Q: What does PBE0-D3(BJ)//ωB97X-D3(BJ) give for gaseous AlFI (name: fluoroiodoaluminium)?
A: The adiabatic ionization energy is 7.87 eV.

Task: estimate the CCSD(T)//ωB97X-D3(BJ) result for the dissociative attachment of a free electron to SiHCl$_2$Br (gas phase, products SiHClBr⁻ and Cl) (remark: not checked against measurements).
Answer: thermochemical threshold energy at 0 K 2.20 eV

Task: estimate the LAK on r²SCAN geometries result for an In atom (bonded to 5 O; 2.55 Å from the defect) at interstitial H (charge -1; as a hydroxyl; nearest metals In at 2.6 Å, In at 2.7 Å, In at 2.9 Å, In at 2.9 Å and Ga at 3.2 Å) in amorphous multicomponent oxide with In, Ga and Zn cations in a mole ratio of 3:2:1 (remark: such values missed their lab check, which had only other elements; a learned potential made the glass; it may ionize in a larger cell; metals trap two of the electrons, and in HSE06 such forms are almost never as stable as charge +1; the sign means little, as η is near 1).
Answer: quadrupole coupling C_Q of ¹¹⁵In 130 MHz

Task: estimate the r²SCAN+rVV10 result for (001)-oriented polar orthorhombic Hf$_{0.5}$Zr$_{0.5}$O$_2$ (space group Pca2_1) between short-circuited (110)-oriented iridium electrodes (8 cation planes thick, ordered alloy, fcc Ir strained to fit the film, abrupt single-domain model, polarization counted from cubic fluorite, polarized from bottom to top, with one O vacancy in the outermost layer at the bottom interface, one per 79 Å², neutral cell, planes counted from the interface that the polarization points away from) (remark: not checked against measurements).
Answer: defect-induced band shift relative to the Fermi level in cation plane 1 -0.03 eV, defect-induced band shift relative to the Fermi level in cation plane 2 -0.07 eV, defect-induced band shift relative to the Fermi level in cation plane 3 -0.06 eV, defect-induced band shift relative to the Fermi level in cation plane 4 -0.05 eV, defect-induced band shift relative to the Fermi level in cation plane 5 -0.04 eV and defect-induced band shift relative to the Fermi level in cation plane 6 -0.03 eV

Q: What does transition-state theory on ωB97M-V//r²SCAN+rVV10 give for the reaction CH3O3S* + H2 → MeSO3H + H* at a full inhibitor layer of methanesulfonic acid (bound by MeSO3H + OH* → CH3SO3* + H2O; 3.4 per nm²) on a-SiO$_2$ slab with 4.1 surface OH per nm² (10 Pa gas pressure, 1.45 nm² cell) (remark: r2SCAN+rVV10 missed its lab check on layers' densities and losses; one patch of a glass that a learned potential made; the loss may only thin the layer; the slab has a lower form)?
A: The log10 of the net rate per site in s⁻¹, ignoring competing reactions (150 °C) is -20.0, the log10 of the net rate per site in s⁻¹, ignoring competing reactions (250 °C) is -15.8, the log10 of the net rate per site in s⁻¹, ignoring competing reactions (350 °C) is -12.9 and the log10 of the net rate per site in s⁻¹, ignoring competing reactions (450 °C) is -10.8.

Q: What does ωB97M-V//ωB97X-D3(BJ) give for dissociative electron attachment to gas-phase PCl$_2$(SH) yielding Cl⁻ and PCl(SH) (remark: not checked against measurements)?
A: The thermochemical threshold energy at 0 K is -0.29 eV.

Q: What does rev-vdW-DF2//r²SCAN+rVV10 give for the etch step (*Si)SiF3 + *Si-F → *Si + *Si + SiF4(g) (SiF4 leaving, with a neighbour's F; once the site has reacted with 2 F2) on Si(100)-(2×1), with one F on each dimer atom (1.18 nm² cell) (remark: r2SCAN+rVV10 missed its lab check on barriers)?
A: The activation barrier is 1.33 eV and the reverse barrier (from the adsorbed products) is 1.05 eV.

Q: What does harmonic transition-state theory on r²SCAN+rVV10//rev-vdW-DF2 give for CH$_2$CCC* → CH$_2$C* + C2* on Ni/Si-terminated NiSi(111) with 13.0 Si/nm² preadsorbed (1.16 nm² surface supercell) (remark: the same calculation in rev-vdW-DF2 missed its lab check on clean surfaces' barriers; the surface itself rearranges)?
A: The log10 of the forward rate constant in s⁻¹ (200 °C) is -1.4, the log10 of the forward rate constant in s⁻¹ (300 °C) is 1.3, the log10 of the forward rate constant in s⁻¹ (400 °C) is 3.3 and the log10 of the backward rate constant in s⁻¹ (300 °C, per site at unit coverages) is 3.1.

Task: estimate the DFT (r2SCAN) result for Ru diffusion via vacancies in tantalum nitride (space group P$\bar{6}$m2, hexagonal) (occupying the N lattice site, associated with a missing N atom).
Answer: Bader charge of Ru (at the transition state) -1.37 e, magnetic moment of Ru (at the transition state) 0.0 μB, relaxation volume (at the transition state) 17.7 Å³, shortest Ru-N distance (at the transition state) 2.24 Å and shortest Ru-Ta distance (at the transition state) 2.30 Å

Q: What does DFT (r2SCAN) give for an O atom (bonded to 1 In and 3 Zn; 3.46 Å from the defect) at an O vacancy holding one H (charge +1; as H on metal; the missing O was bonded to 4 Zn; nearest metals Zn at 2.0 Å, Zn at 2.1 Å, Zn at 2.2 Å, Zn at 2.6 Å and Zn at 3.6 Å) in amorphous ternary oxide containing indium and zinc in a mole ratio of 1 to 5 (remark: such values missed their lab check; a learned potential made the glass; includes a lasting rearrangement of the glass)?
A: The quadrupole coupling C_Q of ¹⁷O is 5.62 MHz and the field-gradient asymmetry η is 0.27.

Task: estimate the PBEsol + defect scattering theory result for Ti on Si's site in RuSi (space group Pm-3m) (remark: not checked against measurements).
Answer: residual resistivity in the dilute limit 8.96 μΩ cm per at.%

Q: What does DFT (r2SCAN) give for non-crystalline In-Hf oxide with In and Hf in a 5:1 molar ratio (remark: a learned potential made the glass; not checked against measurements)?
A: The mean In-O bond length is 2.194 Å, the mean Hf-O bond length is 2.135 Å, the mean coordination number of In is 5.70, the mean coordination number of Hf is 6.35 and the mean coordination number of O is 3.67.

Q: What does ωB97M-V//r²SCAN+rVV10 give for the reaction N-GaEt2* + NH3 → N-GaEt(NH2)* + C2H6 (co-reactant's ligand exchange; following N-H* + GaEt3 → N-GaEt2* + C2H6; the grafted Ga is bonded to one N and one NH2 of the surface) on β-Si3N4(0001) with 6.0 NH2 and 6.0 NH per nm² (1.50 nm² cell) (remark: r2SCAN+rVV10 missed its lab check on barriers)?
A: The activation barrier (from the adsorbed state) is 1.71 eV, the transition-state energy (relative to the separated reactants) is 1.29 eV and the reverse barrier (from an intermediate) is 2.51 eV.

Task: estimate the RPBE//rev-vdW-DF2 result for SiF$_4$* → SiF$_3$* + F* on C49 TiSi$_2$(021) (Si-terminated, a < c < b setting) (remark: DFT didn't follow the whole path).
Answer: activation barrier from the adsorbed reactant 0.82 eV and energy of the transition state relative to the gas-phase reactant 0.89 eV

Q: What does ωB97X-D3(BJ) give for gaseous [LiH]2 (name: lithium hydride dimer)?
A: The Hirshfeld charge on each Li atom is 0.37 e and the Hirshfeld charge on each H atom is -0.37 e.

Task: estimate the r²SCAN+rVV10 result for Na substituting for In (Na$_\text{In}$) in zincblende indium arsenide.
Answer: distance from the Na atom to its nearest neighbour, As (charge -1) 2.67 Å and displacement of the Na atom from the lattice site (charge -1) 0.58 Å

Task: estimate the B2GP-PLYP-D3(BJ)//ωB97X-D3(BJ) result for the gas-phase ion-pair formation e⁻ + CH2OMe → CH3OCH⁺ + H⁻ + e⁻ (parent molecule: methoxymethyl radical) (remark: not checked against measurements).
Answer: thermochemical threshold energy at 0 K 11.04 eV

Q: What does r²SCAN-D4//ωB97X-D3(BJ) give for the product complex of the gas-phase ligand exchange MoF5 + Si2H6 → MoHF4 + SiH3SiH2F (doublet) (remark: not checked against measurements)?
A: The enthalpy at 298 K relative to the separated reactants is -46.2 kJ/mol.

Task: estimate the CCSD(T)//ωB97X-D3(BJ) result for the gas-phase dissociative ionization e⁻ + SbCl2(OMe) → SbCl(OMe) + Cl⁺ + 2 e⁻ (remark: not checked against measurements).
Answer: thermochemical threshold energy at 0 K 16.47 eV

Q: What does HSE06 on r²SCAN geometries give for a Ga atom (bonded to 5 O; 3.67 Å from the defect) at interstitial H (charge -1; as H on metal; nearest metals Zn at 1.6 Å, Ga at 2.0 Å, Zn at 2.2 Å, Zn at 2.8 Å and Ga at 2.9 Å) in InGaZnO$_4$ (amorphous, quench rate = 3 K/ps) (remark: such values missed their lab check; a learned potential made the glass; usually not the lowest form at this charge)?
A: The quadrupole coupling C_Q of ⁷¹Ga is 29.2 MHz.

Q: What does PBE0-D3(BJ)//ωB97X-D3(BJ) give for the gas-phase dissociative ionization e⁻ + SbH2(tBu) → SbH2⁺ + tBu + 2 e⁻ (remark: not checked against measurements)?
A: The thermochemical threshold energy at 0 K is 10.68 eV.

Task: estimate the LAK on r²SCAN geometries result for an O atom (neighbours Ga at 1.86 Å (which has 3 O), Zn at 1.95 Å (4 O), Zn at 1.95 Å (4 O); 3.2 Å from the defect) at an O vacancy (charge +1; the missing O was bonded to 1 In, 1 Ga and 2 Zn; nearest metals Ga at 1.8 Å, Zn at 2.0 Å, In at 2.5 Å, Zn at 2.6 Å and Ga at 3.2 Å) in amorphous In-Ga-Zn oxide (In:Ga:Zn = 1:1:4) (remark: a learned potential made the glass; this form is never the stable one in HSE06).
Answer: net s spin on the atom (in its PAW sphere) 0.005 electrons and net p spin on the atom (in its PAW sphere) 0.063 electrons

Q: What does optB88-vdW//rev-vdW-DF2 give for the Mo(NH$_2$)I$_3$ adsorbate on the mixed molybdenum/nitrogen termination of beta-Mo$_2$N(001) (remark: the same calculation in rev-vdW-DF2 missed its lab check; the program warned about an electronic state; close to its periodic image, so may depend on the cell's size; some starts fell apart, so it may be short-lived)?
A: The formation energy (against Mo(s), HI(g), NH3(g) and H2(g)) is -6.99 eV.

Task: estimate the r²SCAN on r²SCAN+rVV10 geometries result for substitutional Al on the Hf site with a paired O vacancy at the 180° domain boundary on the (010) plane in polar Pca2₁ HfO$_2$ (sign change of the tetragonal order parameter at a locally Pbca wall, polar sheets in register, charge +1 defect at (x, y, z) = (0, 0, 0) and (-0.25, -0.25, 0.25) of the nonpolar parent cell, 3-fold O site, one such defect every 53 Å² of wall) (remark: not checked against measurements; uncorrected for its images' field, which can attract the wall).
Answer: size of its energy difference between the two domains 0.000 eV

Task: estimate the a mean-field microkinetic model on rev-vdW-DF2 (worse than guessing on published processes) result for thermally activated ALD of ruthenium on Ru(0001) using Ru(C5H5)(CO)2(CH3)/O$_3$/H$_2$ cycles (doses: 10 Pa for 2 s then 100 Pa for 10 s then 100 Pa for 10 s, with 5 s purges) (remark: this model missed its lab check; the model has no sink for the precursor's carbon, so any that stays limits growth; no growth of Ru, with solid C favoured; that may be false, as this functional puts deposition too far uphill).
Answer: net Ru growth per cycle (200 °C) 0.00 atoms/nm²

Q: What does DFT (r2SCAN) give for the bcc Mo(110) / 7.2 O atoms per nm² / hcp Ru(0001) junction (stack given from the bottom upwards, 14:15 matched surface cells, coherency strain up to 1.4%, azimuthal misorientation 11° between successive crystals' close-packed rows) (remark: an idealized interface)?
A: The net Bader charge per area of the O is -8.9 e/nm².

Task: estimate the r²SCAN+rVV10 result for a 4-atom Au cluster on bare AlN(10-10) (lowest flat-lying form).
Answer: shortest Au-Au distance within the cluster 2.58 Å, shortest distance to a surface N atom 2.17 Å, net Bader charge on the cluster -0.91 e, net Hirshfeld spin moment on the cluster 0.0 μB and adhesion energy against the free cluster frozen in this shape (positive if bound) 6.24 eV

Q: What does r²SCAN with spin–orbit coupling give for B1 Ir1 Pd1 (space group Fdd2, orthorhombic) (r2SCAN-relaxed structure, c < a < b)?
A: The ballistic conductance per area (across the (111) plane) is 0.426 ×10¹⁵ S/m².

Task: estimate the r²SCAN+rVV10//rev-vdW-DF2 result for the reaction Mo(CH3)F5* + H* → MoF5* + CH4* on Mo(111) (remark: the same calculation in rev-vdW-DF2 missed its lab check; a much lower path may exist; further bonds break past the saddle).
Answer: activation barrier from the separately adsorbed reactants 1.18 eV

Task: estimate the ωB97M-V//ωB97X-D3(BJ) result for the gas-phase dissociation CrO(OH)⁻ → Cr(OH) + O⁻ (remark: not checked against measurements; unsure, as CCSD(T) disagrees).
Answer: dissociation energy at 0 K 4.81 eV

Q: What does r²SCAN-D4//ωB97X-D3(BJ) give for the gas-phase ion-pair formation e⁻ + TiCp(OH)3 → TiCp(OH)2⁺ + OH⁻ + e⁻ (remark: not checked against measurements)?
A: The thermochemical threshold energy at 0 K is 9.14 eV.

Q: What does DFT-PBEsol give for Ti substituting for Cu (Ti$_\text{Cu}$) in Al1 Cu1 (space group C2/m, monoclinic) (2a sublattice of Cu, cell setting with β = 125°) (remark: not checked against measurements)?
A: The formation energy relative to that of Ti's most stable site (extreme Cu-rich limit, where a native defect costs no energy) is 0.91 eV, the formation energy relative to that of Ti's most stable site (extreme Al-rich limit, where a native defect costs no energy) is 0.54 eV and the formation energy relative to that of Ti's most stable site (chemical potentials midway between their two extremes) is 0.54 eV.